crystal & symmetry & theory & electron effective mass [mₑ] \\
\hline
MgGeO2 & R-3m & PBEsol & 0.51 \\